Calculations on a (001)-oriented surface of niobium nitride Nb4N5 (#87) with PET-MAD, on a structure that it relaxed and DFT didn't yield a hydrogen adatom adsorption energy Ead predicted by an ML potential on its own relaxed structure of -0.05 eV.
Calculations on a (001)-oriented surface of intermetallic GdCoIn5 (#123) with learned potential, on a structure that it relaxed and DFT didn't yield a hydrogen adatom adsorption energy Ead predicted by an ML potential on its own relaxed structure of -0.48 eV, a CH3 adsorption energy from relaxation with a machine-learned potential of 0.06 eV and a ΔE_ads(H) − ΔE_ads(CH3) (MLIP energies, MLIP-relaxed geometry) of -0.54 eV.
With learned potential, on a structure that it relaxed and DFT didn't, we obtain for a (0001)-oriented surface of zirconium nickel phosphide ZrNi2P2 (#164) a hydrogen adatom adsorption energy Ead predicted by an ML potential on its own relaxed structure of 0.19 eV, an OH adsorption energy from relaxation with a machine-learned potential of 0.57 eV and a ΔE_ads(H) − ΔE_ads(OH) (MLIP energies, MLIP-relaxed geometry) of -0.39 eV.
Calculations on a (100)-oriented surface of intermetallic HfPtSn (#216) with PET-MAD, on a structure that it relaxed and DFT didn't yield a hydrogen adatom adsorption energy Ead predicted by an ML potential on its own relaxed structure of -0.76 eV, a CO adsorption energy from relaxation with a machine-learned potential of -1.88 eV and a ΔE_ads(H) − ΔE_ads(CO) (MLIP energies, MLIP-relaxed geometry) of 1.12 eV.